Crystal, Space group, System, Method, Remark, Result
MoY2Sr3O9, P-3m1, at the lattice parameters of Ba3Y2MoO9, DFT (PBEsol), doubtful: two programs disagree under PBEsol, harmonic mean of the directional hole effective masses 1.364 m₀
Zn6SSe2Te3, Pm, under biaxial strain of +1.5% in the (001) plane, DFT (PBEsol), -, "harmonic mean of the directional hole effective masses 0.209 m₀; ΔE vs. the undeformed cell 3.680 meV atom⁻¹; average in-plane normal stress (+ tensile, − compressive) 1.703 GPa"
BiBaCs, P4/nmm, 3 GPa, DFT-LDA, -, harmonic mean of the directional hole effective masses 0.602 m₀
SnLa2BaO6, R-3, -, WC, -, harmonic mean of the directional hole effective masses 1.159 m₀; Hill-averaged shear modulus GH 39.66 GPa; polycrystalline Young's modulus (Hill) 103.7 GPa; second-order elastic constant C11 196.5 GPa; second-order elastic constant C12 95.88 GPa
CSe2, Cmce, -, PBEsol+D3, -, harmonic mean of the directional hole effective masses 1.106 m₀
C2H6Br5SeTa, Cmc21, -, r²SCAN+D3(BJ), -, harmonic mean of the directional hole effective masses 2.361 m₀
triclinic V2Mg2O7, -, +0.5% uniaxial strain parallel to [010], r²SCAN+rVV10, doubtful, harmonic mean of the directional hole effective masses 2.486 m₀
Al3GaP2Sb2, Amm2, "-3% strain along [001], no Poisson relaxation", r2SCAN meta-GGA, -, harmonic mean of the directional hole effective masses 0.246 m₀; ΔE vs. the undeformed cell 7.591 meV atom⁻¹; longitudinal stress in uniaxial tension (+) or compression (−) -3.327 GPa
HgInN3O6, R3, -, r2SCAN meta-GGA, -, harmonic mean of the directional hole effective masses 1.515 m₀
AlSc4AgSe8, P-42m, "+2.4% strain along [100], no Poisson relaxation", OFR2, -, harmonic mean of the directional hole effective masses 1.440 m₀
Mg2HfGeO6, R3, -, DFT (PBEsol), doubtful, harmonic mean of the directional hole effective masses 1.660 m₀
Zn4BeSe5, I-4, -, r2SCAN meta-GGA, -, harmonic mean of the directional hole effective masses 0.318 m₀
AgLa2LiO2S2, P-4m2, -, DFT (PBEsol), -, harmonic mean of the directional hole effective masses 0.617 m₀; Hill-averaged shear modulus GH 40.39 GPa; polycrystalline Young's modulus (Hill) 103.2 GPa; second-order elastic constant C11 158.6 GPa; second-order elastic constant C12 45.53 GPa
SnGeSe2, Pmn21, "+1% strain along [100], no Poisson relaxation", rev-vdW-DF2, -, harmonic mean of the directional hole effective masses 0.233 m₀; ΔE vs. the undeformed cell 0.519 meV atom⁻¹; longitudinal stress in uniaxial tension (+) or compression (−) 0.730 GPa
GaBPAs, R3m, -, DFT (PBEsol), -, harmonic mean of the directional hole effective masses 0.218 m₀; Hill-averaged shear modulus GH 74.27 GPa; polycrystalline Young's modulus (Hill) 179.5 GPa; second-order elastic constant C11 202.8 GPa; second-order elastic constant C12 49.11 GPa
TlAuBr4, C2/m, -, rev-vdW-DF2, doubtful, harmonic mean of the directional hole effective masses 0.993 m₀